Formula	Symmetry	Method	Remark	Result
Hf6MoW2Pd3	Cmmm	r²SCAN	-	density 14.15 g cm⁻³; avg. NN distance r_NN 2.849 Å; lattice parameter along the a axis 4.693 Å; b lattice parameter 14.09 Å; c 6.576 Å; Mo–neighbour distance averaged over the 8 closest atoms 2.834 Å
Tl2ZrCl4IBr	Cm	SOGGA	doubtful	harmonic mean of the directional hole effective masses 1.273 m_0
Zn2Cd2SeS3	P1	SevenNet-0 (machine-learned potential)	-	enthalpy of formation -0.61 eV per atom
HfMoV4	F-43m	HSE	-	volume 14.9 Å^3/atom